We ran PBEsol with spin-orbit coupling in second variation on B2 Fe1 W2 (P4/mbm, no. 127) and found that its PBEsol m_orb at the site with the largest local moment is 0.124 μ_B.

When Ac1 Ge1 Mn1 (P4/nmm, no. 129) is calculated with PBEsol with spin-orbit coupling in second variation, the PBEsol m_orb at the site with the largest local moment is -0.016 μ_B.